| crystal | case | functional | remark | result |
|---|---|---|---|---|
| RP-phase Sr3Ti2O7 | (001) film clamped to the lattice of LaNiO3, space group Ccce, the ideal Ruddlesden-Popper cell's axes a ≤ b | PBEsol | not checked against measurements | lattice constant a 3.796 Å; lattice constant b 3.796 Å; lattice constant c 20.652 Å; volume per formula unit 148.76 Å³; mean bond angle at the anions that join octahedra 170.1 degrees |
| wurtzite GaN co-doped with Be (12.5% of cation sites) and Hf (12.5% of cation sites) | fully relaxed, single Ga36Be6Hf6N48 SQS | LDA | not checked against measurements | lattice constant a 3.170 Å; lattice constant c 5.062 Å |
| polar orthorhombic (Pca21) Hf0.5Zr0.5O2 with Er on 6.25% of the cation sites and compensating vacancies on 1.56% of the O sites | stress-free, one quasi-random Hf15Zr15Er2O63 cell | HSE06 | not checked against measurements | lattice constant a 5.268 Å; lattice constant b 5.061 Å; lattice constant c 5.099 Å |
| wurtzite GaN with Mg on 8.33% of the cation sites and O on 8.33% of the anion sites | fully relaxed, single Ga44Mg4N44O4 SQS | LDA | not checked against measurements | lattice constant a 3.164 Å; lattice constant c 5.145 Å |
| B1-phase AlN with Dy occupying 33.3% of cation sites | fully relaxed, single Al32Dy16N48 SQS | LDA | not checked against measurements | lattice constant a 4.390 Å |
| layered hexagonal (held flat) GaN with Sc on 16.7% of the cation sites | clamped to the wurtzite phase's (0001) plane at +1% biaxial strain, one quasi-random Ga40Sc8N48 cell | LDA | not checked against measurements | lattice constant a 3.240 Å; lattice constant c 4.801 Å |
| (Y + Sb)-doped rutile TiO2 (8-f.u. cell, Ti sites substituted with 1 Y and 1 Sb) | most favorable arrangement found, cell and ions relaxed, space group C2/m, axes referred to ideal rutile, a ≤ b | PBEsol | not checked against measurements | lattice constant a 4.691 Å; lattice constant b 4.691 Å; lattice constant c 3.056 Å; volume per formula unit 33.60 Å³; largest deviation of a cell angle from 90° 1.9 degrees |
| planar-constrained hexagonal h-AlN with 41.7% of the cations replaced by Gd | fully relaxed, single Al28Gd20N48 SQS | PBEsol | not checked against measurements | lattice constant a 3.611 Å; lattice constant c 4.681 Å |